Crystal & Space group & Case & Functional & EA [eV] \\
\hline
monoclinic S$_6$Sn$_5$(0 1 0) & C2/m & t$_{film}$ = 11.2 Å & SOGGA & 4.31 \\